{"formula": "Si diffusion along the Σ5 (001) twist grain boundary in fcc Ir", "xc": "PBEsol", "remark": "the same calculation in r2SCAN missed its lab check", "energy of the substitutional Si above the most stable state of Si there [eV]": 0.00, "energy of the pair of substitutional Si and a vacancy on Ir sites above the most stable state of Si there [eV]": 1.15, "energy of the Si interstitial or interstitialcy above the most stable state of Si there [eV]": 1.00}
{"formula": "Si diffusion along the coincidence interface of Mo(110) with Ti-terminated TiN(111)", "case": "domain-matched at 14:13 surface unit cells, 0.8° twist, TiN carrying strains of 0.2% and -2.7%", "xc": "r2SCAN", "remark": "this method missed its lab check; an idealized interface", "energy of the substitutional Si above the most stable state of Si there [eV]": 0.00, "energy of the pair of substitutional Si and a vacancy on Mo sites above the most stable state of Si there [eV]": 2.60, "energy of the Si interstitial or interstitialcy above the most stable state of Si there [eV]": 2.61}
{"formula": "diffusion of silicon in bulk copper", "xc": "RPBE", "remark": "the same calculation in r2SCAN missed its lab check", "energy of the substitutional Si above the most stable state of Si there [eV]": 0.00, "energy of the pair of substitutional Si and a vacancy on Cu sites above the most stable state of Si there [eV]": 0.91}
{"formula": "Si diffusion along the Σ11 [1-10] symmetric tilt boundary with a (332) boundary plane in fcc Al", "xc": "PBEsol", "remark": "the same calculation in r2SCAN missed its lab check", "energy of the substitutional Si above the most stable state of Si there [eV]": 0.00, "energy of the pair of substitutional Si and a vacancy on Al sites above the most stable state of Si there [eV]": 0.39, "energy of the Si interstitial or interstitialcy above the most stable state of Si there [eV]": 0.15}
{"formula": "Si transport along the symmetric Σ13 (510)[001] tilt grain boundary in bcc W", "xc": "r2SCAN", "remark": "this method missed its lab check", "energy of the substitutional Si above the most stable state of Si there [eV]": 0.58, "energy of the pair of substitutional Si and a vacancy on W sites above the most stable state of Si there [eV]": 1.60, "energy of the Si interstitial or interstitialcy above the most stable state of Si there [eV]": 0.00}